DFT results

HSE06 on r²SCAN+rVV10 geometries gives a vacuum-separated HfO2 (010) slab containing 5 cation layers and constructed from the monoclinic structure (space group P21/c) (bare) (remark: not checked against measurements; it may have no barrier to the lower form; only metastable; the k-mesh can miss a band edge) an ionisation energy (face with the higher vacuum level) of 8.57 eV, an ionisation energy (face with the lower vacuum level) of 8.48 eV, an electron affinity (face with the higher vacuum level) of 3.62 eV, an electron affinity (face with the lower vacuum level) of 3.53 eV and a computed band gap (counting any surface states) of 5.0 eV.
r²SCAN+rVV10 gives a vacuum-separated ZrO2 (100) slab containing 6 cation layers and constructed from the monoclinic structure (space group P21/c) (with 2 × (O replaced by 2 F) on each face per 28 Å² cell) (remark: the same calculation in HSE06 missed its lab check; the k-mesh can miss a band edge) an ionisation energy (from the bulk band edge, mean of both faces) of 7.75 eV.